Computed values

Formula, Symmetry, Functional, Width of the hyperbolic frequency range [eV], Average interband contribution to Im(ε) in the 800–2500 nm range
Ge3La2, Immm, r2SCAN meta-GGA, 0.00, 33